Compound; Case; Theory; Remark; Result
low-density a-InGaZnO₄ (ρ = 5.53 g/cm³); "O atom (bonded to 2 In and 1 Ga; 3.71 Å from the defect) at an O vacancy holding one H (charge -1; as H on metal; the missing O was bonded to 2 In and 1 Ga; nearest metals Ga at 2.0 Å, In at 2.6 Å, In at 2.9 Å, Ga at 2.9 Å and Zn at 3.3 Å)"; r2SCAN meta-GGA; "such values missed their lab check; a learned potential made the glass; metals trap two of the electrons, and in HSE06 such forms are almost never as stable as charge +1"; "¹⁷O quadrupole coupling C_Q (eQV_zz/h) 3.79 MHz; EFG asymmetry parameter η 0.06"
amorphous InGaZnO_x (In/Ga/Zn molar ratio 1/1/4); O atom (bonded to 1 In, 1 Ga and 1 Zn at 1.85 to 1.99 Å), defect-free quenched configuration #3; HSE06 on r²SCAN geometries; "such values missed their lab check; a learned potential made the glass"; ¹⁷O quadrupole coupling C_Q (eQV_zz/h) 5.55 MHz
amorphous InGaZnO_x (In/Ga/Zn molar ratio 5/1/3); "O atom (bonded to 1 In and 3 Zn; 3.10 Å from the defect) at an O vacancy holding two H (charge +2; as one H on metal and a hydroxyl; the missing O was bonded to 3 In and 1 Ga; nearest metals Ga at 1.8 Å, In at 2.3 Å, In at 2.3 Å, In at 2.3 Å and In at 3.5 Å)"; HSE06 on r²SCAN geometries; "such values missed their lab check; a learned potential made the glass"; ¹⁷O quadrupole coupling C_Q (eQV_zz/h) 3.21 MHz
amorphous InGaZnO_x (In/Ga/Zn molar ratio 1/4/1); "O atom (bonded to 3 Ga; 3.41 Å from the defect) at interstitial H (charge -1; as a hydroxyl; nearest metals Ga at 2.4 Å, Ga at 2.4 Å, Ga at 2.5 Å, In at 2.7 Å and In at 2.9 Å)"; LAK on r²SCAN geometries; "such values missed their lab check; a learned potential made the glass; metals trap two of the electrons, and in HSE06 such forms are almost never as stable as charge +1; includes a lasting rearrangement of the glass"; ¹⁷O quadrupole coupling C_Q (eQV_zz/h) 4.15 MHz
amorphous InGaZnO_x (In/Ga/Zn molar ratio 4/2/3); "O atom (bonded to 1 In and 2 Ga; 3.31 Å from the defect) at interstitial H (charge -1; as H on metal; nearest metals In at 1.9 Å, In at 1.9 Å, Ga at 2.8 Å, Ga at 2.9 Å and In at 3.2 Å)"; LAK on r²SCAN geometries; "such values missed their lab check; a learned potential made the glass; usually not the lowest form at this charge"; ¹⁷O quadrupole coupling C_Q (eQV_zz/h) 4.01 MHz
amorphous In-Zn-O with In:Zn = 1:1; "O atom (bonded to 4 Zn; 3.71 Å from the defect) at an O vacancy holding one H (charge -1; as H on metal; the missing O was bonded to 3 In and 1 Zn; nearest metals In at 1.7 Å, In at 2.3 Å, In at 2.5 Å, In at 2.5 Å and Zn at 3.5 Å)"; LAK on r²SCAN geometries; "such values missed their lab check; a learned potential made the glass; it may ionize in a larger cell; metals trap two of the electrons, and in HSE06 such forms are almost never as stable as charge +1; the sign means little, as η is near 1"; ¹⁷O quadrupole coupling C_Q (eQV_zz/h) 2.18 MHz
amorphous Ga-Zn-O with Ga:Zn = 1:1; "O atom (bonded to 2 Ga and 1 Zn; 2.84 Å from the defect) at an O vacancy holding one H (charge -1; as H on metal; the missing O was bonded to 3 Ga; nearest metals Ga at 1.8 Å, Ga at 1.9 Å, Ga at 2.3 Å, Zn at 3.1 Å and Zn at 3.2 Å)"; r2SCAN meta-GGA; "such values missed their lab check; a learned potential made the glass; metals trap two of the electrons, and in HSE06 such forms are almost never as stable as charge +1"; "¹⁷O quadrupole coupling C_Q (eQV_zz/h) 5.79 MHz; EFG asymmetry parameter η 0.05"
amorphous InGaZnO_x (In/Ga/Zn molar ratio 2/1/2); O atom (bonded to 3 In and 1 Ga at 1.94 to 2.49 Å), defect-free quenched configuration #2; r2SCAN meta-GGA; "such values missed their lab check; a learned potential made the glass"; "¹⁷O quadrupole coupling C_Q (eQV_zz/h) 2.74 MHz; EFG asymmetry parameter η 0.54"
amorphous In-Ga-Zn oxide (In:Ga:Zn = 3:1:2); "O atom (bonded to 1 In and 2 Ga; 2.52 Å from the defect) at interstitial H (charge +1; as a hydroxyl; nearest metals Ga at 2.7 Å, In at 2.8 Å, In at 2.8 Å, In at 2.8 Å and Zn at 2.9 Å)"; r2SCAN meta-GGA; "such values missed their lab check; a learned potential made the glass; includes a lasting rearrangement of the glass"; "¹⁷O quadrupole coupling C_Q (eQV_zz/h) 4.33 MHz; EFG asymmetry parameter η 0.26"
amorphous In-Ga-Zn oxide (In:Ga:Zn = 1:1:2); "O atom (bonded to 3 Ga and 1 Zn; to 2 Ga and 1 Zn without the defect; 3.24 Å from the defect) at an O vacancy (charge 0; the missing O was bonded to 2 Ga and 1 Zn; nearest metals Ga at 1.6 Å, Ga at 1.6 Å, Zn at 2.4 Å, Zn at 3.2 Å and Zn at 3.6 Å)"; LAK on r²SCAN geometries; "such values missed their lab check; a learned potential made the glass"; ¹⁷O quadrupole coupling C_Q (eQV_zz/h) -2.39 MHz
amorphous In-Ga-O with In:Ga = 1:1; "O atom (bonded to 2 In and 2 Ga; 3.01 Å from the defect) at an O vacancy holding two H (charge 0; as two H on metals; the missing O was bonded to 1 In and 2 Ga; nearest metals Ga at 1.9 Å, Ga at 2.0 Å, In at 2.2 Å, In at 3.2 Å and Ga at 3.2 Å)"; HSE06 on r²SCAN geometries; "such values missed their lab check; a learned potential made the glass"; ¹⁷O quadrupole coupling C_Q (eQV_zz/h) 3.36 MHz
amorphous In-Zn oxide (In:Zn = 5:1); "O atom (bonded to 3 In and 1 Zn; 3.96 Å from the defect) at an O vacancy (charge +2; the missing O was bonded to 4 In; nearest metals In at 2.1 Å, In at 2.2 Å, In at 2.4 Å, In at 2.8 Å and In at 3.6 Å)"; r2SCAN meta-GGA; "such values missed their lab check; a learned potential made the glass"; "¹⁷O quadrupole coupling C_Q (eQV_zz/h) -1.15 MHz; EFG asymmetry parameter η 0.28"
amorphous InGaZnO_x (In/Ga/Zn molar ratio 2/1/1); "O atom (bonded to 3 In; 2.27 Å from the defect) at an O vacancy holding two H (charge +2; as one H on metal and a hydroxyl; the missing O was bonded to 4 In; nearest metals In at 2.0 Å, In at 2.3 Å, In at 2.4 Å, In at 2.7 Å and In at 3.6 Å)"; HSE06 on r²SCAN geometries; "such values missed their lab check; a learned potential made the glass"; ¹⁷O quadrupole coupling C_Q (eQV_zz/h) 5.12 MHz
amorphous In-Ga-Zn oxide (In:Ga:Zn = 3:1:1); "O atom (bonded to 2 In and 1 Ga; 2.14 Å from the defect) at interstitial H (charge -1; as a hydroxyl; nearest metals Ga at 2.3 Å, In at 2.5 Å, In at 2.5 Å, In at 2.8 Å and Ga at 2.9 Å)"; LAK on r²SCAN geometries; "such values missed their lab check; a learned potential made the glass; it may ionize in a larger cell; metals trap two of the electrons, and in HSE06 such forms are almost never as stable as charge +1; includes a lasting rearrangement of the glass"; ¹⁷O quadrupole coupling C_Q (eQV_zz/h) 4.73 MHz
amorphous In-Zn oxide (In:Zn = 1:3); "O atom (bonded to 1 In and 3 Zn; 2.80 Å from the defect) at interstitial H (charge +1; as a hydroxyl; nearest metals Zn at 2.3 Å, Zn at 2.3 Å, Zn at 2.5 Å, Zn at 2.5 Å and In at 2.6 Å)"; r2SCAN meta-GGA; "such values missed their lab check; a learned potential made the glass; the sign means little, as η is near 1"; "¹⁷O quadrupole coupling C_Q (eQV_zz/h) -1.45 MHz; EFG asymmetry parameter η 0.92"
amorphous InGaZnO_x (In/Ga/Zn molar ratio 4/1/1); "O atom (bonded to 4 In; 3.12 Å from the defect) at an O vacancy holding one H (charge -1; as H on metal; the missing O was bonded to 2 In and 1 Ga; nearest metals In at 1.7 Å, In at 1.8 Å, In at 2.1 Å, In at 3.0 Å and In at 3.6 Å)"; LAK on r²SCAN geometries; "such values missed their lab check; a learned potential made the glass; it may ionize in a larger cell; metals trap two of the electrons, and in HSE06 such forms are almost never as stable as charge +1"; ¹⁷O quadrupole coupling C_Q (eQV_zz/h) -2.98 MHz
amorphous In-Ga-Zn oxide (In:Ga:Zn = 1:3:2); O atom (bonded to 2 In and 1 Ga at 1.84 to 2.15 Å), defect-free, quenched sample 2; LAK on r²SCAN geometries; "such values missed their lab check; a learned potential made the glass"; ¹⁷O quadrupole coupling C_Q (eQV_zz/h) 5.21 MHz
amorphous In-Ga-Zn oxide (In:Ga:Zn = 1:2:1); "O atom (bonded to 1 In and 2 Zn; 3.38 Å from the defect) at interstitial H (charge -1; as a hydroxyl; nearest metals Zn at 2.5 Å, Zn at 2.5 Å, Zn at 2.5 Å, Ga at 3.2 Å and Ga at 3.2 Å)"; LAK on r²SCAN geometries; "such values missed their lab check; a learned potential made the glass; metals trap two of the electrons, and in HSE06 such forms are almost never as stable as charge +1; includes a lasting rearrangement of the glass"; ¹⁷O quadrupole coupling C_Q (eQV_zz/h) 4.73 MHz
amorphous Ga-Zn-O with Ga:Zn = 5:1; O atom (bonded to 3 Ga at 1.84 to 1.89 Å), defect-free quenched configuration #2; r²SCAN with semicore states; "such values missed their lab check; a learned potential made the glass"; ¹⁷O quadrupole coupling C_Q (eQV_zz/h) 6.44 MHz
amorphous InGaZnO_x (In/Ga/Zn molar ratio 10/1/1); "O atom (bonded to 2 In, 1 Ga and 1 Zn; to 2 In and 1 Ga without the defect; 2.51 Å from the defect) at an O vacancy holding two H (charge +2; as one H on metal and a hydroxyl; the missing O was bonded to 2 In, 1 Ga and 1 Zn; nearest metals In at 2.1 Å, Zn at 2.2 Å, In at 2.2 Å, Ga at 2.4 Å and Ga at 3.7 Å)"; HSE06 on r²SCAN geometries; "such values missed their lab check; a learned potential made the glass"; ¹⁷O quadrupole coupling C_Q (eQV_zz/h) -3.13 MHz
amorphous In-Ga-O with In:Ga = 3:1; "O atom (bonded to 4 In; 3.11 Å from the defect) at an O vacancy holding one H (charge +1; as H on metal; the missing O was bonded to 4 In; nearest metals In at 2.1 Å, In at 2.2 Å, In at 2.3 Å, In at 3.0 Å and Ga at 3.3 Å)"; r2SCAN meta-GGA; "such values missed their lab check; a learned potential made the glass"; "¹⁷O quadrupole coupling C_Q (eQV_zz/h) 1.80 MHz; EFG asymmetry parameter η 0.53"
amorphous InGaZnO_x (In/Ga/Zn molar ratio 5/1/6); O atom (bonded to 4 In and 1 Zn at 2.05 to 2.63 Å), defect-free quenched configuration #3; HSE06 on r²SCAN geometries; "such values missed their lab check; a learned potential made the glass"; ¹⁷O quadrupole coupling C_Q (eQV_zz/h) 1.21 MHz
amorphous In-Zn-O with In:Zn = 1:5; O atom (bonded to 5 Zn at 2.04 to 2.13 Å), defect-free quenched configuration #1; HSE06 on r²SCAN geometries; "such values missed their lab check; a learned potential made the glass"; ¹⁷O quadrupole coupling C_Q (eQV_zz/h) 1.38 MHz